Crystal; Case; Theory; Remark; Result
the reaction Ru(PhEt)(chd)* → Ru(chd)* + PhEt* on Ru(0001) precovered with 1.3 PhEt per nm²; 1.59 nm² cell, PhEt: ethylbenzene, chd: 1,3-cyclohexadiene; harmonic transition-state theory on r2SCAN+rVV10//rev-vdW-DF2; "the same calculation in rev-vdW-DF2 missed its lab check on clean surfaces' barriers; the saddle is mainly another motion than the bond's breaking; may be too fast, as any rise to the separated fragments isn't counted"; "log10(kf/s⁻¹) at 200 °C 1.5; log10(kf/s⁻¹) at 300 °C 3.6; log10(kf/s⁻¹) at 400 °C 5.1"
bimolecular surface reaction of Al(CH3)3F and MoOF3 adsorbates to Al(CH3)2F and MoO(CH3)F3 adsorbates on the (110) face of molybdenum; -; harmonic transition-state theory on r2SCAN+rVV10//rev-vdW-DF2; "the same calculation in rev-vdW-DF2 missed its lab check on barriers; a lower minimum lies just before the saddle; only an estimate, as no saddle converged; further bonds break past the saddle"; "log10 of the forward rate coefficient in s⁻¹ per surface site at 200 °C, for unit coverages of the reactants 10.2; log10 of the forward rate coefficient in s⁻¹ per surface site at 300 °C, for unit coverages of the reactants 10.6; log10 of the forward rate coefficient in s⁻¹ per surface site at 400 °C, for unit coverages of the reactants 10.9"